{"compound": "monoclinic Ra2NaAg3Si2S8", "space_group": "P2", "method": "PET-MAD-S 1.6 (machine-learned potential)", "remark": "doubtful: the cell and its end members may not have kept one structure", "ΔE_mix vs. I222 RaAg2SiS4 and I222 RaNa2SiS4 [meV/atom]": -1.558}
{"compound": "Ra2Na3AgSi2S8", "space_group": "P2", "method": "HSE12s", "remark": "doubtful: it includes the strain energy of another functional's geometry", "ΔE_mix vs. I222 RaAg2SiS4 and I222 RaNa2SiS4 [meV/atom]": -0.104}